Computed values

crystal	symmetry	functional	c11 [GPa]	c12 [GPa]	c13 [GPa]	c33 [GPa]	c44 [GPa]
SnTl₂CaSe₄	I-42m, No. 121	PBE0-1/3	39.86	9.31	14.20	67.63	-3.17